Simulation summary

PW6B95-D3(BJ)//ωB97X-D3(BJ) predicts that Cl + SiH(CH3)3 → HCl + SiH(CH2)(CH3)2 (abstraction, gas phase) has a ΔHr(T = 298 K) of -7.2 kJ mol⁻¹.